Computed values

CaCu2P2 [I4/mmm, #139], r2SCAN structure
functional: LAK + Boltzmann transport with a constant mean free path
remark: the same calculation in r2SCAN missed its lab check; the mean Hall coefficient's sign depends on the scattering that is assumed
low-field Hall coefficient R0 for H ∥ a at T = 295 K: -0.760 ×10⁻¹⁰ m³/C
RH (ordinary, B → 0, B ∥ c, T = 295 K, negative if electron-like): -11.0 ×10⁻¹⁰ m³/C
ordinary Hall coefficient R0 in the weak-field limit at 295 K, averaged over directions (negative for electron-like carriers): -4.17 ×10⁻¹⁰ m³/C

amorphous phase of In-Ga-Zn-O with 2:3:1 cation stoichiometry, In atom (bonded to 6 O; 3.18 Å from the defect) at interstitial H (charge +1; as a hydroxyl; nearest metals Ga at 2.4 Å, Ga at 2.5 Å, Ga at 2.8 Å, Ga at 2.8 Å and In at 3.2 Å)
functional: HSE06 on r2SCAN geometries
remark: such values missed their lab check, which had only other elements; a learned potential made the glass
¹¹⁵In quadrupole coupling C_Q (eQV_zz/h): -185 MHz

a 3-atom Cu cluster on bare C54-TiSi2(001), lowest form found, including any reaction with the surface
functional: GGA-PBEsol
remark: the same calculation in r2SCAN+rVV10 missed its lab check; may include a change of the surface itself; it reacts with the surface, and a lower structure may well be missing; the thin slab distorts; the surface is metastable, as it has a lower form
island binding energy per atom with respect to well-separated adatoms (> 0 if bound): -0.07 eV
formation energy per metal atom (reference: bulk metal): 0.08 eV
mean adsorption energy per atom relative to free atoms (positive = exothermic): 3.99 eV

amorphous phase of In-Ga-Zn-O with 10:1:1 cation stoichiometry, O atom (neighbours In at 2.08 Å (which has 4 O), Zn at 2.09 Å (5 O), In at 2.11 Å (5 O), In at 2.52 Å (6 O)), defect-free, quenched sample 3, 1 eV broadening, energy scale calibrated to ZnO's measured peak
functional: r2SCAN with half a core hole
remark: not checked against measurements; a learned potential made the glass
absolute height of the 1st of 4 peaks in the oxygen K-edge absorption spectrum: 0.97 Mb
peak absorption cross section at the oxygen K edge (2nd peak out of 4): 1.08 Mb
maximum cross-section of the 3rd of 4 peaks in the O K-edge absorption spectrum: 0.52 Mb
peak absorption cross section σ_peak at the oxygen K edge (4th peak out of 4): 0.45 Mb

gas-phase dissociative electron attachment e⁻ + SnMe2I → SnMe2⁻ + I
functional: ωB97M-V//ωB97X-D3(BJ)
remark: not checked against measurements
0 K thermochemical limit for the reaction: 1.04 eV

reaction of H3O⁺(aq) with the SiO2 model cluster SiF3-OSi(OH)F2 that hydrolyzes the Si–O bond, 3 further explicit waters, etchant at 1 mol/L, associative path
functional: ωB97M-V/SMD//B3LYP-D4
remark: this method missed its lab check; probably too high, as the hydronium must stay beside the bond
gas-phase electronic contribution to the activation free energy at 25 °C: 107.0 kJ mol⁻¹
continuum solvation component of the Gibbs free energy barrier at 25 °C: -95.3 kJ mol⁻¹
zero-point vibrational energy (ZPVE) contribution to the Gibbs energy of activation at 25 °C: -0.4 kJ mol⁻¹
thermal enthalpy contribution to the Gibbs free energy of activation at 25 °C: -4.6 kJ mol⁻¹
activation entropy term −TΔS‡ at 25 °C: 64.7 kJ mol⁻¹

amorphous In-Ga-Zn oxide (In:Ga:Zn = 4:1:1), O atom (bonded to 4 In; 3.85 Å from the defect) at interstitial H (charge -1; as a hydroxyl; nearest metals In at 2.4 Å, Zn at 2.6 Å, In at 2.8 Å, In at 2.8 Å and In at 3.1 Å)
functional: HSE06 on r2SCAN geometries
remark: such values missed their lab check; a learned potential made the glass; metals trap two of the electrons, and in HSE06 such forms are almost never as stable as charge +1; includes a lasting rearrangement of the glass
¹⁷O quadrupole coupling constant (C_Q): -3.04 MHz

an O vacancy near the interface of amorphous HfO2 on amorphous InGa3Zn2O8, 2.0 Å into the amorphous HfO2 from interface 2, total charge +2, reaction: H in the O vacancy + H on a nearby anion → the vacancy + H2
functional: r²SCAN
remark: one path at one site in one model; not checked against measurements
reverse activation energy: 0.10 eV

TaN(001)/amorphous Al2O3/TaN(001), mean line of the regular N atoms inside the electrode in a stack
functional: LAK ΔSCF on r2SCAN geometries
remark: one small model of the interface; the stack has a lower, rebuilt form
Fermi-level-referenced N 1s binding energy (calibrated with one measured line): 397.96 eV

COOH on F/Ir(111) at an F precoverage of 11.6 atoms/nm², 1.03 nm² cell
functional: r2SCAN+rVV10//rev-vdW-DF2
remark: the same calculation in rev-vdW-DF2 missed its lab check on clean surfaces
ΔEf (vs. H2O(g), CH4(g), H2(g)): 0.41 eV
weakening of adsorption relative to the clean surface (positive if weaker): -0.63 eV

TaN [P-6m2], randomly placed Cl atoms on N sites, 11.8 per 100 lattice sites, or 24% of the N sites
functional: GGA-PBEsol
remark: the lattice partly rebuilt itself on relaxing; a cell changed shape, which a film might not allow; not fully relaxed
density: 13.9 g/cm3
relative volume difference from the pristine crystal with the same number of sites (uncertain by 0.5 percentage points or more): 12.2 %

single Ru adatom on the Cu(111) surface alloy with 25 at.% Mn in the outermost layer
functional: transition-state theory on PBEsol
remark: not checked against measurements; a lower route may have been missed; functionals disagree on its spin; the added element's arrangement is assumed
site-to-site jump frequency per path along the easiest direction at 25 °C: 2300 s⁻¹
site-to-site jump frequency per path along the easiest direction at 100 °C: 140000 s⁻¹
site-to-site jump frequency per path along the easiest direction at 250 °C: 1.6e+07 s⁻¹
site-to-site jump frequency per path along the easiest direction at 400 °C: 2.1e+08 s⁻¹

monoclinic hafnium oxide [P21/c, #14], O-site Se, on the O site with 3 Hf neighbours at a mean 2.08 Å, net spin 0 μB at charge +2 and 1 μB at charge +1
functional: DD-r2SCAN
remark: it has rearranged away from the named sites; a lower electronic state was found; one charge is never the lowest (negative U); such values missed their lab check
PL FWHM (0 K, electron capture, initial charge +2): 0.61 eV

bare W(110), surface W atom (bonded to H and 10 W, and to Si of the adsorbate; 0.1 Å above the adsorbate-free surface's top heavy atom; one of 6 alike) beside intact adsorbed trisilylamine, coverage 0.88 per nm²
functional: r2SCAN+rVV10
remark: partly dissociated, with a bond stretched by over 18%; at best metastable, as a reacted form is lower
W–H bond length: 1.82 Å
d_min(W–W): 2.70 Å
d_max(W–W): 3.19 Å
length of the W-Si bond to the adsorbed species: 2.57 Å

amorphous In-Zn-O with In:Zn = 2:1, In atom (with a share of the trapped electrons; neighbours O at 2.09, 2.11 and 2.18 Å; nearest metal In at 3.06 Å; 2.81 Å from the defect) at interstitial H (charge -1; as a hydroxyl; nearest metals Zn at 2.5 Å, Zn at 2.6 Å, In at 2.6 Å, In at 2.6 Å and In at 2.8 Å)
functional: r2SCAN ΔSCF
remark: not checked against measurements; a learned potential made the glass; it may ionize in a larger cell; metals trap two of the electrons, and in HSE06 such forms are almost never as stable as charge +1; includes a lasting rearrangement of the glass; without the cell's charged background, about 0.2 eV higher per unit of positive charge
XPS chemical shift ΔEb of the In 3d level relative to its mean in the defect-free film: -0.14 eV

reaction CpH* → (Cp)* + H* on Al-terminated θ-CuAl2(001)
functional: r2SCAN+rVV10//rev-vdW-DF2
remark: the same calculation in rev-vdW-DF2 missed its lab check
activation barrier relative to the adsorbed reactant: 1.32 eV
energy of the activated complex relative to the reactant in the gas phase: -0.41 eV